DFT results

r²SCAN+rVV10 gives the band of the skeletal bend at CH bonded to two C and Ru (mixed with the bend of CH bonded to two C and Ru; skeletal bend at Ru bonded to five C and two O; the higher in wavenumber of 2 such; one mode per cell) at the reacting site before the step O-Ru(C5H5)* + HCOOH → O-Ru(O2CH)* + CpH (earlier: RuCp2 binds at O-H and loses Cp as CpH) on α-cristobalite SiO2(101) with 4.9 single silanols per nm² (1.6 nm² cell) (remark: not checked against measurements) an infrared intensity (per cell, field normal to the surface) of 1.9 km/mol. DFT (PBEsol) predicts that the band of the antisymmetric N-H stretch of NH2 bonded to Hf (one mode per cell) at the reacting site before the step N-Hf(NH2)(NEtMe)2* + NH3 → N-Hf(NH2)2(NEtMe)* + HNEtMe (earlier: Hf(NEtMe)4 binds at N-H and loses NEtMe as HNEtMe, then NH3 replaces the grafted group's NEtMe with NH2, releasing HNEtMe) on (0001) surface of β-Si3N4 bearing 6.0 NH2 and 6.0 NH per square nanometer (1.5 nm² cell) (remark: not checked against measurements; rough, from few k-points) has an infrared intensity (per cell, summed over both in-plane directions) of 0.6 km/mol. r²SCAN+rVV10 gives the band of the symmetric W-F stretch of F bonded to W (one mode per cell) at the reacting site before the step WF4* → WF3* + F* (earlier: WF6 dissociates at its bond to F, then the fragment gives F to the face) on clean (0001) surface of ruthenium (1.0 nm² cell) (remark: not checked against measurements) an infrared intensity (per cell, field normal to the surface) of 62 km/mol. DFT (PBEsol) predicts that the band of the O-H stretch of hydrogen-bonded OH bonded to Si (one mode per cell) at the reacting site after the step O-H* + HfCl4 → O-HfCl3* + HCl on OH/Si(111) at 1 ML coverage (one OH atop each surface Si) (1.2 nm² cell) (remark: not checked against measurements; an idealized termination; the product may have lower forms) has an infrared intensity (per cell, field normal to the surface) of 100 km/mol. DFT (PBEsol) predicts that the band of the bend of OH bonded to Ga and In (one mode per cell) at the reacting site after the step O-H* + O-SiH2(NHtBu)* → (O)2SiH2* + tBuNH2 (earlier: SiH2(NHtBu)2 binds at O-H and loses NHtBu as tBuNH2) on amorphous InGaZnO4 with 6.9 OH per nm² (1.2 nm² cell) (remark: not checked against measurements; one small patch, and a learned potential made the glass; the product may have lower forms; rough, from few k-points) has an infrared intensity (per cell, summed over both in-plane directions) of 260 km/mol. DFT (PBEsol) gives the band of the bend of OH bonded to two Al (the 3rd highest in wavenumber of 3 such; one mode per cell) at the reacting site before the step O-H* + HfBr4 → O-HfBr3* + HBr on hydroxylated α-Al2O3(0001), with 15.3 bridging OH per nm² (1.4 nm² cell) (remark: not checked against measurements; less sure, as it couples to atoms that were held; rough, from few k-points) an infrared intensity (per cell, summed over both in-plane directions) of 680 km/mol.